An O atom (bonded to C, and to Hf of the surface; accepting an H bond from N) of intact adsorbed CO2 on aminated monoclinic HfO2(001), with 3.8 bridging NH2 and 3.8 bridging OH per nm² (coverage 0.95 per nm²) was studied in HSE06 ΔSCF on r2SCAN+rVV10 geometries (remark: its lab check passed, but had no case like this; the surface is metastable, as it has a lower form; at best metastable, as a reacted form is lower), where its O 1s core-level binding energy (CLBE, from the surface's pre-adsorption vacuum level, aligned to one measured peak) equals 535.85 eV and its O 1s BE shift from the substrate signal equals 1.15 eV.